First-principles data

Task: estimate the PBEsol on r2SCAN geometries result for the recoil ejection of OH from the surface of α-cristobalite SiO2(101) with 2.4 OSiMe3 and 2.4 OH per nm² (T = 0 K, supercell area 1.63 nm², outward normal recoil of the whole OH species, with its O atom 4.38 Å deeper than the topmost atom and 1 O–Si bond to the surface) (remark: not checked against measurements).
Answer: neutral OH removal energy at frozen geometry 6.29 eV

Task: estimate the LDA result for the C54 TiSi2 (101) twin boundary with Co substituting for Si (1.24 solute atoms per nm², with a the shortest axis and c the longest) (remark: the functionals differ on the solute's moment).
Answer: magnetic moment of the Co solute 0.00 μ_B